First-principles data

amorphous Ga-Zn oxide (Ga:Zn = 1:1), O atom (bonded to 1 Ga and 2 Zn at 1.84 to 1.92 Å), defect-free, quenched sample 6 | HSE06 on r²SCAN geometries (remark: such values missed their lab check; a learned potential made the glass) | ¹⁷O quadrupolar coupling constant C_Q: 5.16 MHz